Compound; Symmetry; Functional; K/μ; vl [km s⁻¹]; vt [km s⁻¹]; Mean sound velocity vm [km s⁻¹]; Debye temp. [K]; κL,min [W/mK]
CsPrS2; R-3m; r2SCAN+rVV10; 1.73; 4.14; 2.36; 2.63; 248; 0.50
RuSe2; Pnnm; r2SCAN; 1.55; 5.80; 3.42; 3.79; 427; 1.0